The complex formed by a lithium atom occupying a gallium lattice site and a nitrogen atom occupying an oxygen lattice site in beta-gallium oxide (charge +1, at a 3-fold site of O and a 4-fold site of Ga, C1 symmetry, local vibrational mode: the only one, mainly a stretch of O-N) was studied in RPBE at r2SCAN's lattice (remark: its lab check passed, but had no case like this), where its harmonic wavenumber equals 1282 cm-1.